| Formula | Symmetry | Case | Functional | Result |
|---|---|---|---|---|
| kesterite Cu<sub>2</sub>BeSnS<sub>4</sub> | - | temperature: 600, bands: hse06, carriers: holes, doping: 19 | AMSET without the carriers' screening of phonons (r2SCAN's bands fitted to HSE06's, with spin-orbit coupling) | AMSET-calculated hole mobility μ<sub>h</sub> at 600 K 18 cm²/(V s); AMSET-calculated p-type mobility at 600 K along the axis with the second-highest mobility 17 cm²/(V s); fraction of hole scattering due to polar phonons in the pure crystal at 600 K 95 %; Fröhlich scattering rate for holes in the pristine material at 600 K 92.2 per ps; hole drift mobility μ computed using AMSET at a carrier density of 10¹⁹ cm⁻³ and 600 K 13 cm²/(V s); p-type conductivity at p = 10¹⁹ cm⁻³ and 600 K (AMSET) 21 S/cm |
| Cu2SiS3 | Cmc21 | - | AMSET without the carriers' screening of phonons (r2SCAN's bands fitted to HSE06's, with spin-orbit coupling) | AMSET-calculated hole mobility μ<sub>h</sub> at 600 K 34 cm²/(V s); maximum p-type power factor at 600 K from AMSET 13.9 μW/(cm K²); p-type Seebeck coefficient S (10¹⁹ cm⁻³, 600 K, AMSET) 409 μV K⁻¹; p-type zT_max at 600 K for an assumed κ<sub>lat</sub> 0.61; AMSET-calculated p-type mobility at 600 K along the axis with the second-highest mobility 33 cm²/(V s); Fröhlich scattering rate for holes in the pristine material at 600 K 54.7 per ps |
| wurtzite-stannite Cu<sub>2</sub>HgSiS<sub>4</sub> | - | - | AMSET without the carriers' screening of phonons (r2SCAN's bands fitted to HSE06's, with spin-orbit coupling) | AMSET-calculated hole mobility μ<sub>h</sub> at 600 K 6 cm²/(V s); maximum p-type power factor at 600 K from AMSET 9.8 μW/(cm K²); p-type Seebeck coefficient S (10¹⁹ cm⁻³, 600 K, AMSET) 478 μV K⁻¹; p-type zT_max at 600 K for an assumed κ<sub>lat</sub> 0.42; AMSET-calculated p-type mobility at 600 K along the axis with the second-highest mobility 4 cm²/(V s); Fröhlich scattering rate for holes in the pristine material at 600 K 240.6 per ps |
| wurtzite-kesterite Ag<sub>2</sub>ZnSiS<sub>4</sub> | - | - | AMSET without the carriers' screening of phonons (r2SCAN's bands fitted to HSE06's, with spin-orbit coupling) | AMSET-calculated hole mobility μ<sub>h</sub> at 600 K 3 cm²/(V s); maximum p-type power factor at 600 K from AMSET 4.0 μW/(cm K²); p-type Seebeck coefficient S (10¹⁹ cm⁻³, 600 K, AMSET) 465 μV K⁻¹; p-type zT_max at 600 K for an assumed κ<sub>lat</sub> 0.19; AMSET-calculated p-type mobility at 600 K along the axis with the second-highest mobility 3 cm²/(V s); Fröhlich scattering rate for holes in the pristine material at 600 K 257.5 per ps |
| Cu2InGaSeS3 | P1 | - | AMSET without the carriers' screening of phonons (r2SCAN's bands fitted to HSE06's, with spin-orbit coupling) | AMSET-calculated hole mobility μ<sub>h</sub> at 600 K 20 cm²/(V s); maximum p-type power factor at 600 K from AMSET 28.1 μW/(cm K²); p-type Seebeck coefficient S (10¹⁹ cm⁻³, 600 K, AMSET) 479 μV K⁻¹; p-type zT_max at 600 K for an assumed κ<sub>lat</sub> 0.94; AMSET-calculated p-type mobility at 600 K along the axis with the second-highest mobility 18 cm²/(V s); Fröhlich scattering rate for holes in the pristine material at 600 K 96.2 per ps |
| inverse spinel Zn<sub>2</sub>SnO<sub>4</sub> | P4<sub>1</sub>22 | temperature: 600, carriers: holes, doping: 19 | AMSET, without screening, in r2SCAN with spin-orbit coupling | AMSET-calculated hole mobility μ<sub>h</sub> at 600 K 1 cm²/(V s); p-type Seebeck coefficient S (10¹⁹ cm⁻³, 600 K, AMSET) 621 μV K⁻¹; maximum p-type power factor at 600 K from AMSET 5.4 μW/(cm K²) |
| Mg<sub>2</sub>Cd<sub>3</sub>TeS<sub>4</sub> | I-4m2 | - | AMSET without the carriers' screening of phonons (r2SCAN's bands fitted to HSE06's, with spin-orbit coupling) | AMSET-calculated hole mobility μ<sub>h</sub> at 600 K 8 cm²/(V s); maximum p-type power factor at 600 K from AMSET 12.6 μW/(cm K²); p-type Seebeck coefficient S (10¹⁹ cm⁻³, 600 K, AMSET) 479 μV K⁻¹; p-type zT_max at 600 K for an assumed κ<sub>lat</sub> 0.53; AMSET-calculated p-type mobility at 600 K along the axis with the second-highest mobility 11 cm²/(V s); Fröhlich scattering rate for holes in the pristine material at 600 K 281.7 per ps |
| Bi<sub>2</sub>S<sub>3</sub> | Pnma | - | AMSET without the carriers' screening of phonons (r2SCAN's bands fitted to HSE06's, with spin-orbit coupling) | AMSET-calculated hole mobility μ<sub>h</sub> at 600 K 2 cm²/(V s); maximum p-type power factor at 600 K from AMSET 6.4 μW/(cm K²); p-type Seebeck coefficient S (10¹⁹ cm⁻³, 600 K, AMSET) 500 μV K⁻¹; p-type zT_max at 600 K for an assumed κ<sub>lat</sub> 0.29; AMSET-calculated p-type mobility at 600 K along the axis with the second-highest mobility 3 cm²/(V s); Fröhlich scattering rate for holes in the pristine material at 600 K 383.6 per ps |